Computed values

Within DFT-LDA, SbNbO$_4$ in Pna2$_1$, #33 (+0.5% biaxial strain in the (001) plane) is found to have a computed band-gap energy of 2.59 eV. Measurements on unstrained SbNbO4 (Pna21) find a band gap of 3.12 eV (powder). ordered Sn$_{0.125}$Si$_{0.875}$C in Cm, #8 was studied in HSE06@PBE, where its computed band-gap energy equals 2.55 eV. calcium dichloride (CaCl$_2$) in Fm$\bar{3}$m, #225 (+2.25% shear strain between [110] and [001]) was studied in GW (G₀W₀@PBE), where its computed band-gap energy equals 7.59 eV. As measured, unstrained CaCl2 (Pnnm) has a band gap of 10.5 eV (single crystal, XPS and quantum yield). LiAlSbNbO$_6$ in Pm, #6 was studied in vdW-DF-cx, where its computed band-gap energy equals 2.76 eV.